Simulation summary

[r²SCAN] substitution of Si by As at the coincidence interface formed by the Si-terminated (111) surface of CoSi₂ and the Ta-terminated (0001) surface of WC-type TaN, substitutional solute on the Si sublattice at 2.4 Å from the interfacial plane, 0.86 nm² per solute, 7:12 supercell matching, rotation 10.9°, in-plane strain in TaN of -2.2% and -2.2% (remark: not checked against measurements; an idealized interface, with no sites tried inside the TaN): impurity segregation energy with respect to a substitutional lattice site in bulk CoSi₂ (negative if bound) = 0.07 eV
[ωB97M-V//ωB97X-D3(BJ)] gaseous GeCl4, name: germanium tetrachloride: Cl-centred 3p character of the orbital holding the additional electron in the structurally relaxed anion = 54 %, Ge-centred 4s character of the orbital holding the additional electron in the structurally relaxed anion = 32 %, Ge-centred 4p character of the orbital holding the additional electron in the structurally relaxed anion = 11 %, excess-electron orbital RMS radius (optimised anion) = 2.3 Å
[PBE0-D3(BJ)//ωB97X-D3(BJ)] gas-phase dissociative ionization e⁻ + BMe2(iPr) → BMe2⁺ + iPr + 2 e⁻ (remark: not checked against measurements): thermodynamic energy threshold E_thr at 0 K = 9.96 eV
[a collision-limit estimate on ωB97M-V//PBE0-D3(BJ)] gas-phase reaction P(CF3)Cl2 → PCl2 + CF3 (remark: not checked against measurements): upper limit of log10 k∞ (k∞ in s⁻¹) at 200 °C = -10.9, upper limit of log10 k∞ (k∞ in s⁻¹) at 300 °C = -5.7, upper limit of log10 k∞ (k∞ in s⁻¹) at 400 °C = -2.0
[r²SCAN-D4//ωB97X-D3(BJ)] the gas-phase ion-pair formation e⁻ + SbO2F → SbO2⁺ + F⁻ + e⁻ (remark: not checked against measurements; a ground state's spin is unsure): thermodynamic energy threshold E_thr at 0 K = 10.41 eV
[ωB97M-V/SMD//B3LYP-D4 with 12 explicit outer waters] [Mn(NH₃)(H₂O)₅]2+ (solvent: water), oct., spin mult. 6: combined IAO charge of all outer-sphere H2O molecules = 0.52 e
[GGA-PBEsol] hydrogen-terminated silicon (111) with one hydrogen atom on every surface atom, band of the bend of SiH bonded to three Si (8 modes per cell) at the reacting site before the step Si-H* + MoO2Cl2 → Si-MoO2Cl* + HCl, cell covering 1.2 square nanometres (remark: not checked against measurements): I_IR per cell (E ⊥ surface) = 0.0 km/mol
[optB88-vdW//rev-vdW-DF2] an adlayer of atomic O on Sc/Si-terminated ScSi(010) (axes c < a < b), 1.16 nm² cell (remark: not checked against measurements; lies above a mixture of thinner and denser layers in rev-vdW-DF2; the program warned about an electronic state): integral formation energy per adsorbate at 5.2 nm⁻², referred to gaseous O₂ = -4.25 eV, integral formation energy per adsorbate at 6.9 nm⁻², referred to gaseous O₂ = -4.30 eV